YCuTe2 (P2/m) by HSE06 hybrid DFT → theoretical least direct gap 1.21 eV